According to PBEsol, the band of the antisymmetric deformation of CH3 bonded to C (mixed with the scissor of CH2 bonded to two C; 2 modes per cell) at the reacting site after the step O-H* + O-Si(nPr)Cl2* → (O)2Si(nPr)Cl* + HCl (earlier: Si(nPr)Cl3 binds at O-H and loses Cl as HCl) on amorphous SiO2 with 4.1 OH/nm² (1.5 nm² cell) (remark: not checked against measurements; one small patch, and a learned potential made the glass; the product may have lower forms; rough, from few k-points) has an infrared intensity per cell, sum of the two in-plane polarizations of 11 km/mol.